At the r²SCAN ΔSCF on r²SCAN+rVV10 geometries level, a C atom (bonded to 3 H and N; one of 6 alike) of intact adsorbed HfCp(NMe2)3 on bare W(110) (coverage 0.88 per nm²) (remark: its lab check passed, but had no case like this) shows a C 1s BE (vs. EF, one-point calibration to experiment) of 285.57 eV. According to r²SCAN+rVV10, an N atom (bonded to 2 H and C) of gaseous ethylamine (EtNH2) (single molecule in vacuum) has a bond distance R(N–H) of 1.01 Å and a bond distance R(N–C) of 1.46 Å.